First-principles data

monoclinic Pt$_{3}$NiGeSi$_{3}$ in Pm, no. 6 (at 7.5 GPa) was studied in PET-OMat-S (machine-learned potential), where its average volume per atom equals 14.3 Å3/atom.
Within DFT (PBEsol), orthorhombic Mn$_{2}$FePtNi$_{4}$ in Pmm2, no. 25 (+3% biaxial strain in the (010) plane) is found to have an average volume per atom of 11.7 Å3/atom.